Hf2NbFe8Al (R3m)
functional: DFT (r2SCAN)
magnetization M: 1.26 Bohr magnetons per atom

marcasite-type RuP2 (Pnnm)
functional: DFT (r2SCAN)
mass per unit volume: 6.19 g cm⁻³
energy above the lowest-energy combination of other phases: -76 meV per atom
E_coh: 5.05 eV per atom
lab value: density = 6.261 g/cm³ (x-ray)

BaLaPt8B2 (P6/mmm)
functional: DFT (r2SCAN)
formation energy: -0.76 eV per atom

La2InSi2 (Pbam)
functional: DFT (r2SCAN)
cell volume per atom: 25.6 Å3/atom